Computed values

Calculations on the reaction [Ru(NH3)(H2O)5]²⁺ + NH3 ⇌ [Ru(NH3)2(H2O)4]²⁺ + H2O in aqueous solution with PBE0-D3(BJ)/SMD//B3LYP-D4 with no outer waters (remark: the same calculation in ωB97M-V/SMD missed its lab check; the method's mean absolute error on like measurements is 8.8 log units) yield a log10 K_assoc at T = 25 °C of 10.0.
Calculations on Sc_Al substitutional defect at the 180° DW on (21-30) in wz-AlN (IDB* structure, kink-kink separation 2.5 cells, kink-mediated wall motion using the existing kinks, defect charge state q = 0, areal density 1/(82 Å²) on the wall) with PBEsol on r²SCAN+rVV10 geometries (remark: not checked against measurements) yield a binding energy of the defect to the domain wall, positive for attraction of 0.085 eV and an absolute value of the defect energy difference between the two domains of 0.000 eV.
Calculations on the bcc molybdenum (110) junction with an approximately 15 Å thick melt-quenched TaN film at the interface (minimum-energy sample out of 3 small ones, bottom layer first, close-packed directions ∥) with r2SCAN (remark: this method missed its lab check; a learned potential made the glass; it has moments that may be an artifact) yield a rigid-separation work at the weakest cleavage plane of 4.82 J/m^2, a W_sep (relaxed) at the weakest rigid cut of 3.05 J/m^2, a rigid W_sep between the lower Mo and the TaN of 5.30 J/m^2 and a rigid work of separation between the TaN and the upper Mo of 5.97 J/m^2.
With r²SCAN + harmonic transition-state theory, we obtain for P interstitial migration in rhodium (Fm-3m, No. 225) (at 1 bar P2, assuming a dilute solution and no compound formation) (remark: not checked against measurements; the small cell strains the saddle, raising its energy) a log10 permeability in atoms/(m·s) at 100 °C of -8.4, a log10 permeability in atoms/(m·s) at 400 °C of 3.2 and a log10 permeability in atoms/(m·s) at 800 °C of 8.6.
Calculations on Ir_3 cluster on monolayer MoTe2 with r²SCAN+rVV10 (remark: this method missed its lab check; reactions weren't searched for, so a lower one may exist) yield an energy of the surface-bond-breaking configuration relative to the lowest-energy intact configuration of -3.82 eV.
Calculations on an unsupported 5-cation-layer HfO2 (111) slab cleaved from the centrosymmetric orthorhombic Pbcn phase (2 O removed from each face of the 48 Å² slab cell with 2 F added for each one, indexed using cell edges of 4.9, 5.7 and 5.2 Å) with r²SCAN+rVV10 (remark: not checked against measurements) yield an average cation Bader charge in cation layer 1 from the surface (averaged over both surfaces) of 2.69 e, an average cation Bader charge in cation layer 2 from the surface (averaged over both surfaces) of 2.67 e and an average cation Bader charge in cation layer 3 from the surface (averaged over both surfaces) of 2.67 e.
Calculations on the gas-phase dissociation BCl2(OSiMe3)⁺ → BCl(OSiMe3) + Cl⁺ with ωB97M-V//ωB97X-D3(BJ) (remark: not checked against measurements) yield a fragmentation energy at 0 K of 8.50 eV.
Calculations on the gas-phase dissociation Te(SiMe3)2 → Te(SiMe3) + SiMe3 with r²SCAN-D4//ωB97X-D3(BJ) (remark: not checked against measurements) yield a bond dissociation energy at 0 K of 2.79 eV.
With transition-state theory on HSE06-D3(BJ)//r²SCAN+rVV10, we obtain for the reaction MoOF4 → MoOF3* + F* at a full inhibitor layer of acetic acid (bound by AcOH + OH* → C2H3O2* + H2O; 3.4 per nm²), less one molecule per cell, on a-SiO2 slab with 4.1 surface OH per nm² (A = 1.45 nm², P = 10 Pa) (remark: not checked against measurements; one patch of a glass that a learned potential made; the product can fall back, so it assumes a further step that takes 1 s; the slab has a lower form; with estimated vibrations) a log10 of the site-normalized net reaction rate in s⁻¹ at 250 °C, with competing channels neglected of -15.3, a log10 of the site-normalized net reaction rate in s⁻¹ at 400 °C, with competing channels neglected of -15.0 and a log10 of the site-normalized net reaction rate in s⁻¹ at 550 °C, with competing channels neglected of -14.8.
With r²SCAN ΔSCF on r²SCAN+rVV10 geometries, we obtain for a C atom (bonded to H and 2 O, and to O of the surface) of intact adsorbed HCOOH on clean (100) surface of MgO (surface concentration Γ = 0.71 nm⁻²) (remark: not checked against measurements; at best metastable, as a reacted form is lower) a C 1s core-level shift relative to C bonded to H and 2 O in gas-phase HCOOH of -2.51 eV, an initial-state part of the C 1s shift (relative to C bonded to H and 2 O in gaseous HCOOH) of -0.59 eV and a final-state (screening) part of the C 1s shift (relative to C bonded to H and 2 O in gaseous HCOOH) of -1.92 eV.
Calculations on the gas-phase dissociative electron attachment e⁻ + YCp → Y + Cp⁻ with ωB97M-V//ωB97X-D3(BJ) (remark: not checked against measurements; a ground state's spin is unsure; an atom's spin-orbit lowering may be too small) yield a 0 K thermochemical limit for the reaction of 2.27 eV.
Calculations on gaseous IrF2Cl2⁺ (singlet, cation of: dichlorodifluoroiridium) with ωB97X-D3(BJ) (remark: a ground state's spin is unsure) yield a distance from central Ir to ligand F of 1.802 Å, a distance from central Ir to ligand Cl of 2.145 Å, an angle subtended at Ir by two Cl atoms of 97 °, a chlorine–iridium–fluorine angle of 108 ° and an angle subtended at Ir by two F atoms of 124 °.
With r²SCAN+rVV10, we obtain for Zn-Zr codoped zincblende GaN with 25% and 25% of the cations replaced, respectively (no applied stress, one SQS realization with cell contents Ga24Zn12Zr12N48) (remark: not checked against measurements) an a-axis length of 4.635 Å.
Calculations on gaseous MoMe (name: methylmolybdenum) with ωB97M-V//ωB97X-D3(BJ) (remark: not checked against measurements) yield an ionisation energy (vertical) of 7.18 eV, an adiabatic ionization energy (AIE) of 7.16 eV, an EA_v of 0.55 eV, an AEA of 0.58 eV and a vertical detachment energy of the anion of 0.56 eV.
With r²SCAN+rVV10, we obtain for monoclinic (P21/c) HfO2 with Ce on 6.25% of the cation sites (clamped to the polar phase's (111) plane at -2% biaxial strain, in its own lowest orientation, one quasi-random Hf30Ce2O64 cell) (remark: the monoclinic phase is strongly distorted) a crystal density of 10.007 g/cc and an effective frequency of the polar phonons of 293 cm-1.
With PBEsol on HSE06 geometries, we obtain for interstitial F next to interstitial O in diamond cubic Si (Fd-3m) (charge 0, spin 1/2, about Cs symmetry, nucleus: Si with 4 Si at 2.31 to 2.36 Å, 2.31 Å from the atom with the most spin, mean of 2 alike) (remark: this charge is never the stable one) an integrated spin magnetization in the atom's Voronoi volume of 0.024 electrons.
Calculations on an O atom (bonded to 1 In and 2 Ga at 1.83 to 2.38 Å) in melt-quenched amorphous InGaZnO4 (quench rate 270 K/ps) (no defects, quench #6) with LAK on r²SCAN geometries (remark: such values missed their lab check; a learned potential made the glass) yield a C_Q (e²qQ/h) of ¹⁷O of 5.41 MHz.
With RPBE, we obtain for a coherently strained Al film on bare TaC(100) (remark: the same calculation in r2SCAN+rVV10 missed its lab check on wetting) an energy per atom to add ML 1, referenced to strain-free bulk metal (negative if wetting) of 0.16 eV, a layer-resolved formation energy per atom, ML 2, relative to unstrained bulk metal of 0.02 eV, a layer-resolved formation energy per atom, ML 3, relative to unstrained bulk metal of 0.22 eV, a first-monolayer wetting energy per unit area relative to the bulk metal (negative = wetting) of 0.25 J/m^2 and a monolayer binding energy per adatom, relative to atoms in vacuum, for the first ML (> 0 if bound) of 3.00 eV.
With HISS, we obtain for interstitial O near the interface of amorphous HfO2 on amorphous In3GaZn2O8 (1.8 Å into the amorphous In3GaZn2O8 from interface 1, bonded to 1 Hf + 1 In + 1 O at charge +2, bonded to 2 Hf + 1 Zn at charge -2, Fermi level at the VBM of amorphous In3GaZn2O8, against O2 molecules) (remark: one site in one model; not checked against measurements) an E_form(q = 0) of 0.64 eV.
Calculations on polar orthorhombic (Pca21) ZrO2 with uncompensated vacancies on 1.56% of the O sites ((111) film at -2% biaxial strain, Zr32O63 cell, single domain, axis 1 the long one and 3 along the polarization as counted from fluorite) with r2SCAN (remark: not checked against measurements) yield a clamped-film piezoelectric coefficient d33,f along the film normal of -3.62 pm/V.
Calculations on the reaction cyclo[CH(SiCl3)CHCHCHCH]* → cyclo[CH(SiCl2)CHCHCHCH]* + Cl* on Si-terminated NbSi2(10-12) with RPBE//rev-vdW-DF2 (remark: the surface itself rearranges) yield an activation barrier relative to the adsorbed reactant of 1.67 eV and a transition-state energy referenced to the vapour-phase reactant of 1.64 eV.
Calculations on the aqueous cleavage of the B-O bond of B(OH)2-OSi(OH)3 (a cluster model of borosilicate glass) by HF2⁻ with NH4⁺ (explicit solvation by 3 extra waters, 1 molar etchant in preassociated form, associative channel) with r²SCAN-D4/SMD//B3LYP-D4 (remark: this method missed its lab check) yield a free energy of the product complex with respect to the isolated reactants at 25 °C of -16.0 kJ/mol.
Calculations on interstitial O2 in a-InGaZnO with In:Ga:Zn = 1:2:1 (relative to O2 in the gas phase, Fermi level at the CBM, averaged over positions next to voids) with HISS (remark: a learned potential made the glass; not checked against measurements, and a related check on crystals missed; without dispersion) yield an E_form, charge state 0 of 0.82 eV, an E_form, charge state -1 of -0.43 eV and an E_form, charge state -2 of -1.38 eV.
Calculations on single Zn atom on freestanding pristine monolayer 1T-SnS2 with rev-vdW-DF2 on r²SCAN+rVV10 geometries (remark: the same calculation in r2SCAN+rVV10 missed its lab check; may not be converged) yield a transition-state energy for penetration relative to the free atom of 2.33 eV.